{"formula": "MoO3-II", "sg": "P21/m", "case": "(001) surface, ending in O over Mo, from the bulk band edges", "xc": "hybrid DFT (HSE06)", "conduction band minimum below the vacuum level [eV]": 6.32, "expt.": "MoO3 (Pnma): electron affinity 6.4 eV"}
{"formula": "ordered Cd0.125Zn0.875Se", "sg": "No. 216", "case": "neutral Se vacancy (V(Se)), 16e site (0.87, 0.87, 0.87), under Se-rich conditions", "xc": "DFT (r2SCAN)", "ΔE_f [eV]": 3.16}